According to r2SCAN, Zr2TiSnTe8 in P2/m (+3% [100] uniaxial strain) has a calculated band gap of 0.00 eV.
At the PBE level, ordered Sn0.125Si0.375Ge0.5 in Amm2 (under biaxial strain of -1% in the (010) plane) shows an energy relative to the unstrained cell of 2.053 meV/atom and a mean in-plane stress, positive in tension of -1.397 GPa.
According to PET-MAD-S 1.6 (machine-learned potential), W4GaSe8 in F-43m has a bulk modulus of 95 GPa.
At the r2SCAN+D4 level, Mg2CdZn3O6 in P3m1 (+2.4% biaxial strain in the (11-20) plane) shows a calculated band gap of 1.66 eV.
According to r2SCAN, HfTi5N6 in P-1 (under biaxial strain of -2.4% in the (100) plane) has a volume of 9.5 Å³/atom.
According to PBE, CdHgSTe in P2 (under biaxial strain of -1.5% in the (100) plane) has an electron effective mass of 0.19 m_e.
According to PBE, Y2RhZn in P4/mmm (under biaxial strain of -1.5% in the (001) plane) (remark: doubtful) has a mean Fermi velocity of 3.766 10⁵ m/s.
At the SCAN level, ordered Zn0.5Cd0.5O in P4/mmm shows a density of states within about 0.2 eV of the Fermi level of 0.077 states/eV per atom.